Pb3 S1 Se1 Te1 (space group C2/m, No. 12), (100) biaxial strain, ε∥ = +2.4%, ε⊥ = 0; r2SCAN+rVV10; energy relative to the unstrained cell: 11.29 meV/atom; mean in-plane stress, positive in tension: 2.381 GPa
Co2 W1 Zn1 (space group P4/mmm, No. 123), (001) in-plane biaxial strain of -2.4%; r2SCAN (remark: doubtful); energy relative to the unstrained cell: 13.07 meV/atom